P-type transport in Y3TaO7 in P-1 was studied in HSE06 with spin–orbit coupling, where its (S²σ/τ)_max at T = 300 K equals 9.3 ×10¹⁰ W/(m K² s), its (S²σ/τ)_max at T = 600 K equals 13 ×10¹⁰ W/(m K² s) and its (S²σ/τ)_max at T = 900 K equals 15 ×10¹⁰ W/(m K² s).